{"compound": "AlH(CH₃)₂I* → AlH(CH₃)₂* + I* on the Al-terminated Al₃Ti(110) surface", "method": "harmonic transition-state theory on RPBE//rev-vdW-DF2", "remark": "the path may not begin at the reactant's pose", "log10 of the reverse rate constant in s⁻¹ at 300 °C, per site at unit coverages": 9.6}
{"compound": "reaction TiClBr₃(g) + e⁻ → TiClBr₂(g) + Br⁻(g)", "method": "r²SCAN-D4//ωB97X-D3(BJ)", "remark": "not checked against measurements", "thermochemical threshold at 0 K [eV]": 0.19}
{"compound": "YNi₄Si", "space_group": "Cmmm, No. 65", "system": "geometry optimized at the r²SCAN level, axis convention c < a < b", "method": "HSE06", "ρ₀λ product along a (constant mean free path approximation) [×10⁻¹⁶ Ω m²]": 17.3, "ρλ along the b axis at constant λ [×10⁻¹⁶ Ω m²]": 9.77, "ρλ along the c axis at constant λ [×10⁻¹⁶ Ω m²]": 10.9, "ρ·λ (constant-MFP model, with ρ taken as 3/Tr σ) [×10⁻¹⁶ Ω m²]": 11.9}
{"compound": "a-SiO₂ (4.1 Si-CH₃/nm²)", "system": "C atom (in C4H10Al; bonded to 3 H and C; one of 2 alike) of reacted AlEt3 (split into C4H10Al (on O) and C2H5 (on Si)), adsorption density 0.69 nm⁻²", "method": "r²SCAN ΔSCF on r²SCAN+rVV10 geometries", "remark": "not checked against measurements; one small patch, and a learned potential made the glass; other products may be lower", "C 1s BE shift from gas-phase Et3Al (reference atom: C bonded to 3 H and C) [eV]": -0.16, "initial-state part of the C 1s shift (relative to C bonded to 3 H and C in gaseous AlEt3) [eV]": 0.37, "final-state (screening) part of the C 1s shift (relative to C bonded to 3 H and C in gaseous AlEt3) [eV]": -0.53}
{"compound": "diamond-cubic Ge", "space_group": "Fd-3m", "system": "interstitial C, in its lowest form at each charge", "method": "DD-r²SCAN", "remark": "the spin is unsure", "algebraically smallest eigenvalue of P_ij, the elastic dipole tensor, in the 0 charge state (positive if the crystal expands) [eV]": -2.7, "middle principal value of the elastic dipole tensor P_ij at q = 0 (positive = expands the crystal) [eV]": 5.6, "P_1 in the 0 charge state (elastic dipole principal values ordered P_1 ≥ P_2 ≥ P_3, positive for dilatation of the crystal) [eV]": 15.3}
{"compound": "product complex of the vapor-phase ligand redistribution MoO₂F₂ + Zn(C₂H₅)₂ → MoO₂(C₂H₅)F + Zn(C₂H₅)F", "system": "singlet spin state", "method": "ωB97M-V//ωB97X-D3(BJ)", "remark": "not checked against measurements", "relative enthalpy at 298 K (vs. separated reactants) [kJ mol⁻¹]": -92.7}
{"compound": "bare Cu(111)", "system": "SiH3(NSi2H6) adsorbed, 0.88 nm² cell", "method": "RPBE//r²SCAN+rVV10", "remark": "not checked against measurements", "energy of molecular adsorption, with negative values meaning bound [eV]": 1.04}
{"compound": "isolated slab with 8 metal-atom layers built from bulk P21/c ZrO₂ in the (110) orientation", "system": "substitutional NH on O sites, 1 per side per 39 Å² cell", "method": "r²SCAN on r²SCAN+rVV10 geometries", "remark": "not checked against measurements; sensitive to the arrangement of H", "absolute value of the vacuum-level discontinuity across the film [eV]": 0.00}
{"compound": "gas-phase ion-pair formation e⁻ + Ta(iPr)Cl4 → Ta(iPr)Cl3⁺ (rearranged) + Cl⁻ + e⁻", "method": "PBE0-D3(BJ)//ωB97X-D3(BJ)", "remark": "not checked against measurements", "thermochemical threshold at 0 K [eV]": 6.83}
{"compound": "a C dangling bond (backed by three C, a C on a Si site of the top layer) near the interface of SiO2 on the polar faces of 4H-SiC (model 4)", "system": "1.1 Å into the 4H-SiC from interface 1, the Si face, (0001), of 4H-SiC against SiO2", "method": "HISS", "remark": "one site in one model; one charge is only metastable; the same calculation in HSE06 failed its lab check", "E_t − E_v (0/-1), 4H-SiC [eV]": 3.95}
{"compound": "B(NH₂) + F⁺ + 2e⁻ channel in the electron ionization of gas-phase BF(NH₂)", "method": "PBE0-D3(BJ)//ωB97X-D3(BJ)", "remark": "not checked against measurements", "thermochemical threshold at 0 K [eV]": 23.19}
{"compound": "Cl:Si(001)-2×1", "system": "reaction AsH3(g) + Cl* → AsH2* + HCl(g) (exchange with a surface group; the two bonds swap partners) at a surface Si atom, computational cell spanning 2.36 nm^2", "method": "HSE06-D3(BJ)//r²SCAN+rVV10 with a ωB97M-V cluster correction", "remark": "not checked against measurements; includes a rearrangement after desorption", "desorption energy E_des of the gaseous product [eV]": -0.17}
{"compound": "amorphous Si₃N₄ with 4.3×10¹⁴ cm⁻² NH₂ and 4.3×10¹⁴ cm⁻² NH", "system": "reaction RuO4 → RuO4* (in which the surface's Si-N bond parts) at a full inhibitor layer of acetic acid (bound by AcOH + NH2* → C2H3O2* + NH3; 4.3 per nm²), less one molecule per cell,, 10 Pa gas pressure, 1.16 nm² cell", "method": "transition-state theory on optB88-vdW//r²SCAN+rVV10", "remark": "not checked against measurements; an upper limit; from a constrained structure, not a true saddle; its edge-sharing tetrahedra may be unusually reactive; one patch of a glass that a learned potential made; other bonds change too; the final products' energy is unknown; the slab has a lower form; the true top may be higher; with estimated vibrations", "log10(net TOF / s⁻¹) at 150 °C, without competing reactions": -13.6, "log10(net TOF / s⁻¹) at 250 °C, without competing reactions": -10.8, "log10(net TOF / s⁻¹) at 350 °C, without competing reactions": -8.9}
{"compound": "gaseous Mo(PF3)3", "system": "name: tris(trifluorophosphine)molybdenum", "method": "binary-encounter-Bethe (BEB) theory on Hartree-Fock orbitals with an ωB97M-V threshold", "remark": "not checked against measurements; Hartree-Fock's electronic state may differ from DFT's", "70 eV total electron ionisation (EI) cross-section [Å²]": 19.4, "100 eV total electron ionisation (EI) cross-section [Å²]": 20.3, "200 eV total electron ionisation (EI) cross-section [Å²]": 18.1, "500 eV total electron ionisation (EI) cross-section [Å²]": 11.8, "1000 eV total electron ionisation (EI) cross-section [Å²]": 7.43}
{"compound": "polar orthorhombic ZrO₂ (Pca2₁) with N on 3.12% of anion sites, charge-compensated by vacancies on 1.56% of O sites", "system": "(111) film, biaxial misfit strain +2%, Zr₃₂O₆₁N₂ computational cell", "method": "r²SCAN+rVV10", "Bader charge of Zr (average) [e]": 2.67, "Bader charge of O (average) [e]": -1.35, "Bader charge of N (average) [e]": -1.69}
{"compound": "gas-phase reaction Ru(PhEt)(C4H6) → Ru(C4H6) + PhEt", "system": "C4H6: butadiene, PhEt: ethylbenzene", "method": "a collision-limit estimate on ωB97M-V//PBE0-D3(BJ)", "remark": "not checked against measurements; unsure, as CCSD(T) disagrees", "log10 of an upper bound on the high-pressure rate constant in s⁻¹ at 200 °C": -13.1, "log10 of an upper bound on the high-pressure rate constant in s⁻¹ at 300 °C": -7.4, "log10 of an upper bound on the high-pressure rate constant in s⁻¹ at 400 °C": -3.3}
{"compound": "Ru(C2H5)Cp adsorbed on Ru(10-11)", "method": "optB88-vdW//rev-vdW-DF2", "remark": "the same calculation in rev-vdW-DF2 missed its lab check", "ΔE_f (vs. Ru(s), CH₄(g), H₂(g)) [eV]": 5.34}
{"compound": "monoclinic HfO₂", "system": "Hf vacancy, charge -3, spin 1/2, about C1 symmetry, nucleus: Hf with 7 O at 2.05 to 2.25 Å, 4.05 Å from the atom with the most spin", "method": "DD-PBE0 on HSE06 geometries", "remark": "this charge is never the stable one", "local spin population from Voronoi analysis [electrons]": 0.006}
{"compound": "a-InGaZnO₄ (cooling rate 3 K/ps)", "system": "In atom (bonded to 5 O; to 6 O without the defect; 2.48 Å from the defect) at an O vacancy (charge 0; the missing O was bonded to 2 In, 1 Ga and 1 Zn; nearest metals Ga at 1.5 Å, Zn at 1.8 Å, In at 2.0 Å, In at 2.5 Å and Zn at 3.3 Å)", "method": "r2SCAN", "remark": "not checked against measurements; a learned potential made the glass; with the core hole its sign may differ", "initial-state chemical shift of the In 1s binding energy from its mean in the defect-free film [eV]": 0.04, "initial-state ΔBE(In 1s) vs. the same atom without the defect [eV]": -0.12}
{"compound": "gas-phase reaction [GaMe2(OtBu)]2 → 2 GaMe2(OtBu)", "method": "a collision-limit estimate on r²SCAN-D4//PBE0-D3(BJ)", "remark": "not checked against measurements", "log10 of an upper bound on the high-pressure rate constant in s⁻¹ at 200 °C": -0.4, "log10 of an upper bound on the high-pressure rate constant in s⁻¹ at 300 °C": 3.3, "log10 of an upper bound on the high-pressure rate constant in s⁻¹ at 400 °C": 5.9}
{"compound": "Y2Ir3Ge5", "space_group": "Ibam", "system": "r2SCAN structure, axes c < a < b", "method": "LAK + Boltzmann transport with a constant mean free path", "remark": "not checked against measurements", "three-axis-averaged transverse orbital Δρ/ρ(0) at Bℓ = 100 T nm (ℓ the mean free path) [%]": 4.2, "three-axis-averaged transverse orbital Δρ/ρ(0) at Bℓ = 1000 T nm (ℓ the mean free path) [%]": 90, "longitudinal orbital MR ratio [ρ(B) − ρ(0)]/ρ(0) at Bℓ = 100 T nm, three-axis mean [%]": 2.0, "longitudinal orbital MR ratio [ρ(B) − ρ(0)]/ρ(0) at Bℓ = 1000 T nm, three-axis mean [%]": 25}
{"compound": "gaseous LaI3⁺", "system": "doublet, rearranged, cation of: lanthanum triiodide", "method": "ωB97X-D3(BJ)", "ZPE [eV]": 0.047}
{"compound": "bare C54-TiSi2(001)", "system": "surface Ti atom (bonded to 8 Si, and to Cl of the adsorbate; 0.1 Å above the adsorbate-free surface's top heavy atom) beside reacted ClF3 (split into Cl (on Ti) and 3 × F (on Ti)), coverage 0.64 per nm²", "method": "PBEsol ΔSCF on r²SCAN+rVV10 geometries", "remark": "its lab check passed, but had no case like this; the thin slab distorts; the surface is metastable, as it has a lower form; other products may be lower", "Ti 2p3/2 chemical shift referenced to the substrate's own Ti 2p3/2 line [eV]": 0.89}
{"compound": "Sc- and Ta-codoped o-HfO₂ (Pca2₁), Sc at 3.12% and Ta at 3.12% of the cation sublattice", "system": "zero stress, single Hf₃₀ScTaO₆₄ SQS, single domain, axis 1 ∥ long axis, axis 3 ∥ P (fluorite reference)", "method": "HSE06", "remark": "not checked against measurements", "piezoelectric charge constant d33 [pm/V]": -1.6, "piezoelectric charge constant d31 [pm/V]": -4.2, "piezoelectric charge constant d32 [pm/V]": -1.5, "piezoelectric charge constant d15 [pm/V]": -3.6, "piezoelectric charge constant d24 [pm/V]": 5.5, "clamped-film piezoelectric coefficient d33,f along c [pm/V]": -3.14}